Compound; Space group; Method; Remark; Result
Zr3S4Se2; P-3m1; DFT-LDA; doubtful: it includes the strain energy of another functional's geometry; formation energy -1.54 eV/atom
MgCoO3; R-3; r2SCAN+rVV10; -; magnetic moment 0.20 μB/atom